Simulation summary

According to r²SCAN, C on O's site next to Sr on Zr's site in monoclinic ZrO2 [P21/c] (charge -2, at a 4-fold site of O, C1 symmetry, atom: the defect's C, with 1 O, 3 Zr and 1 Sr as neighbours) (remark: the structure may be metastable in r2SCAN) has a single-atom (Einstein) wavenumber (stiffest axis, with all other atoms held) of 828 cm-1, a single-atom (Einstein) wavenumber (middle axis, with all other atoms held) of 607 cm-1 and a single-atom (Einstein) wavenumber (softest axis, with all other atoms held) of 496 cm-1. According to r²SCAN, a complex of a H interstitial and an As vacancy defect in CuAu-I ordered InGaAs₂ (In and Ga in alternate (001) planes (the real alloy is mostly random), charge +2, C2v symmetry, atom: the defect's H, with 2 In as neighbours) (remark: the structure may be metastable in r2SCAN) has a single-atom (Einstein) wavenumber (stiffest axis, with all other atoms held) of 945 cm-1, a single-atom (Einstein) wavenumber (middle axis, with all other atoms held) of 679 cm-1 and a single-atom (Einstein) wavenumber (softest axis, with all other atoms held) of 555 cm-1.